{"formula": "tetragonal Ca1 Sb1 Sn2", "sg": "P4/mmm, No. 123", "xc": "r2SCAN+D3(BJ)", "formation energy [eV/atom]": -0.43}
{"formula": "TaInF6", "sg": "Fm-3m", "xc": "WC", "conduction-band effective mass [m0]": 3.42}
{"formula": "tetragonal B1 Ru1", "sg": "I41md, No. 109", "xc": "RPA@r2SCAN", "ΔE relative to P-6m2 [meV per atom]": 78.52}
{"formula": "trigonal Al1 As2 Bi2 In3", "sg": "P3m1, No. 156", "case": "at the lattice parameters of In3AlAs2Sb2", "xc": "r2SCAN", "remark": "without LO-TO splitting", "ω_max(Γ) [1/cm]": 340}
{"formula": "Mo2RhPt", "sg": "Pmmm", "xc": "PBEsol", "remark": "without LO-TO splitting", "ω_max(Γ) [1/cm]": 227}
{"formula": "tetragonal Si2 Sn1", "sg": "P4/nmm, No. 129", "xc": "LDA", "volume per atom [Å^3/atom]": 23.1}
{"formula": "hexagonal Si1 Ti2", "sg": "P-62m, No. 189", "xc": "r2SCAN", "volume per atom [Å^3/atom]": 15.7}
{"formula": "tetragonal Cu3 Mo1 Ti4", "sg": "P4/mmm, No. 123", "xc": "AM05", "magnetic moment per atom [μB per atom]": 0.04}